DFT results

Q: What does hybrid DFT (HSE06) give for KAuC2 (P4/mmm, #123)?
A: The calculated smallest valence-to-conduction band gap at the same k-point is 3.058 eV.

Task: estimate the hybrid DFT (HSE06) result for Ta2Si3C5 (P3m1) (-2.25% uniaxial strain along [0001]).
Answer: DOS within ~0.2 eV of E_F 0.228 states/eV per atom, strain energy per atom 6.937 meV/atom and uniaxial stress (+ tensile, − compressive) -8.290 GPa

Task: estimate the DFT (LDA) result for beta-lead monoxide (Pbcm, #57) ((100)-plane biaxial strain: -1%).
Answer: strain energy per atom 1.356 meV/atom and mean in-plane normal stress in the tension-positive convention -1.227 GPa

Q: What does TM give for TaNbSi2C4 (P3m1) (-4.5% biaxial strain in the (10-10) plane) (remark: doubtful)?
A: The DOS within ~0.2 eV of E_F is 0.319 states/eV per atom.

Q: What does r2SCAN+D3(BJ) give for CdPSeO2 (C2/m, #12)?
A: The softest optical mode frequency at q = 0 (negative if unstable) is 32.77 cm⁻¹.

Q: What does hybrid DFT (HSE06) give for Al3PAs2 (Pmm2, #25) (fixed Ga3PAs2 cell)?
A: The calculated smallest valence-to-conduction band gap at the same k-point is 2.037 eV.

Task: estimate the hybrid DFT (HSE06) result for Ca3Al2As4 (C2/c) (+2.4% biaxial strain in the (010) plane, other dimensions held) (remark: without LO-TO splitting).
Answer: ω_max(Γ) 356 cm⁻¹

Q: What does MACE-MPA-0 (machine-learned potential) give for ordered In0.2Al0.8P0.8As0.2 (R3m, #160) (under uniaxial strain of +1% in the [1-100] direction)?
A: The mean atomic volume is 22.4 Å^3/atom.

Task: estimate the HSE06+D3 result for Mg2Al2S3Te2 (P-3m1, #164) ((0001)-plane biaxial strain: -2.4%).
Answer: relative change in the (0001) interplanar spacing 0.924 %

Q: What does hybrid DFT (HSE06) give for ordered Cd0.4Zn0.6S0.4Te0.6 (R3m, #160) (remark: without LO-TO splitting)?
A: The ω_max(Γ) is 312 cm⁻¹.

Q: What does SevenNet-0 (machine-learned potential) give for Sc2O2Te (P-3m1, #164)?
A: The elastic modulus C44 is 42.40 GPa, the Poisson's ratio (Hill) is 0.313, the longitudinal wave velocity of the polycrystalline aggregate is 5.053 km/s, the transverse wave speed c_T in a polycrystalline solid is 2.636 km/s and the Debye characteristic temperature from elastic data is 345.6 K.

Task: estimate the optB88-vdW result for GaAl2Sb3 (Imm2, #44).
Answer: calculated smallest valence-to-conduction band gap at the same k-point 0.688 eV

Q: What does HSEsol give for CsSnSb (P3m1, #156)?
A: The mean atomic volume is 39.8 Å^3/atom.

Q: What does AM05 give for Pb4Sn2SeSTe4 (C2)?
A: The mean atomic volume is 30.7 Å^3/atom.

Q: What does DFT-PBEsol give for Hf4AuZn (Cmmm, #65)?
A: The Debye characteristic temperature from elastic data is 258.3 K.

Task: estimate the DFT-PBEsol result for scheelite lutetium orthoniobate ((001)-plane biaxial strain: +1%).
Answer: softest optical mode frequency at q = 0 (negative if unstable) 104.4 cm⁻¹, mean high-frequency relative permittivity 5.015, mean long-wavelength refractive index 2.239 and birefringence n_∥ − n_⊥ relative to the optic axis -0.088

Task: estimate the DFT (r2SCAN) result for ordered LaAs0.5Sb0.5 (P4/mmm, #123).
Answer: DOS within ~0.2 eV of E_F 0.054 states/eV per atom

Q: What does SevenNet-l3i5 (machine-learned potential) give for AgNi3Al4 (Cmmm, #65) (remark: doubtful: it relaxed to a cell whose proportions differ from the given one's by over 8%)?
A: The mean atomic volume is 13.1 Å^3/atom.

Q: What does r2SCAN+D3(BJ) give for RbHgBiF6 (P312, #149) (remark: doubtful)?
A: The average electron effective mass is 5.77 m_e.

Task: estimate the r2SCAN+D3(BJ)-ATM result for potassium hexafluorostannate(IV) (K2SnF6) (P-31m, #162).
Answer: softest optical mode frequency at q = 0 (negative if unstable) -48.00 cm⁻¹, mean high-frequency relative permittivity 1.913, mean long-wavelength refractive index 1.383 and birefringence n_∥ − n_⊥ relative to the optic axis -0.006

Q: What does DFT (r2SCAN) give for Hf2GaC (R-3m)?
A: The lattice parameter a is 3.279 Å, the lattice parameter c is 20.78 Å, the density is 11.30 g cm⁻³ and the mean nearest-neighbour distance is 2.429 Å.

Task: estimate the hybrid DFT (HSE06) result for MgGeSe3 (R-3, #148).
Answer: calculated smallest valence-to-conduction band gap at the same k-point 0.790 eV

Task: estimate the MS-B86bl result for KMg2BO3Cl2 (R32).
Answer: reciprocal of the direction-averaged inverse hole effective mass 4.011 m_e

Q: What does DFT (r2SCAN) give for Rb3K3TeS2Se3 (R3, #146) (remark: without LO-TO splitting)?
A: The ω_max(Γ) is 360 cm⁻¹.